Calculated properties

When Zr4Co2In4Ga in P2/m is calculated with DFT-r2SCAN, the B$_{0}$ is 104 GPa.
When CsAlO$_{2}$ in Fd-3m is calculated with DFT-r2SCAN, the B$_{0}$ is 102 GPa.
When KFeO$_{2}$ in Immm is calculated with r²SCAN+U, the B$_{0}$ is 49 GPa.
When LiPdBe$_{4}$ in F-43m is calculated with DFT-r2SCAN, the B$_{0}$ is 119 GPa.
When CsClO$_{3}$ in R3m is calculated with DFT-r2SCAN, the B$_{0}$ is 18 GPa.
When Ti$_{5}$Nb$_{3}$ in Pmm2 is calculated with DFT-r2SCAN, the B$_{0}$ is 120 GPa.
We ran DFT-r2SCAN on CaY$_{2}$Se$_{4}$ in P2/m and found that its B$_{0}$ is 45 GPa.
We ran r²SCAN+rVV10 on La$_{2}$PbTe in P4/mmm and found that its B$_{0}$ is 54 GPa.
When PtSnTe in P2$_{1}$3 is calculated with DFT-r2SCAN, the B$_{0}$ is 107 GPa.
When Suzuki-type Li$_{6}$MgBr$_{8}$ in Fm-3m is calculated with r²SCAN+rVV10, the B$_{0}$ is 27 GPa.
We ran DFT-r2SCAN on Ca$_{3}$Pd$_{7}$B$_{2}$ in R-3m and found that its B$_{0}$ is 113 GPa.
When zinc-blende GaN in F-43m is calculated with r²SCAN+rVV10, the B$_{0}$ is 200 GPa. Experiment gives GaN (wurtzite, P63mc) a bulk modulus of 207 GPa (single crystal, X-ray diffraction).
When CaMgTe$_{2}$ in R-3m is calculated with DFT-r2SCAN, the B$_{0}$ is 45 GPa.
When Pr$_{2}$CuFeO$_{6}$ in P2$_{1}$/c is calculated with r²SCAN+U+rVV10, the B$_{0}$ is 174 GPa.
We ran r²SCAN+U on LaBi3Ni4O12 in P1 and found that its B$_{0}$ is 136 GPa.
When NiAuSn in Pnma is calculated with DFT-r2SCAN, the B$_{0}$ is 120 GPa.